1. Mg-for-Mo substitution at the CSL interface of tetragonal MoSi2(110) and TiN(111) (Ti-terminated), one solute per 0.71 nm² of interface, lattice-matched at 4:9 surface cells with a 0.1° twist, mismatch strain of 0.9% and 0.6% taken up by TiN: r²SCAN (remark: not checked against measurements; an idealized interface, with no sites tried inside the TiN) energy change on moving the solute from a substitutional site in bulk MoSi2 to the most stable segregation site -1.36 eV
2. substitutional Al on a Mo site at the tetragonal MoSi2(110)/bcc Ta(110) coincidence interface, area per solute 1.06 nm², surface cell ratio 3:7, relative rotation 24.7°, residual Ta strain 1.4% / -3.1%: PBEsol (remark: not checked against measurements; an idealized interface, with no sites tried inside the Ta) energy change on moving the solute from a substitutional site in bulk MoSi2 to the most stable segregation site -1.79 eV
3. manganese substituting for silicon at the (211) twin boundary in C11b MoSi2, solute on the Si site 3.4 Å away from the interface plane, boundary area of 0.85 nm² per solute atom: r²SCAN (remark: not checked against measurements) energy of the segregated solute minus that of the solute on a substitutional site in bulk MoSi2 0.03 eV
4. Si-site B substitution at the coincidence interface joining tetragonal MoSi2(110) to O-terminated α-quartz-type SiO2(0001), solute replacing Si, d = 2.5 Å from the interface plane, solute density 1/1.59 nm⁻², coincidence cell 9:7, twist 19°, ε(SiO2) = 4.4%, 4%: r²SCAN (remark: not checked against measurements; an idealized interface, with no sites tried inside the SiO2; the partner has distorted; the solute relaxes over 1 Å off that site) energy of the segregated solute minus that of the solute on a substitutional site in bulk MoSi2 -0.57 eV
5. As substituting for Si at the coincidence interface of tetragonal MoSi2(110) with Ru(0001), area per solute 1.24 nm², surface cell ratio 7:19, relative rotation 4.2°, residual Ru strain 1.6% / 1.3%: PBEsol (remark: not checked against measurements; an idealized interface, with no sites tried inside the Ru) energy change on moving the solute from a substitutional site in bulk MoSi2 to the most stable segregation site -0.39 eV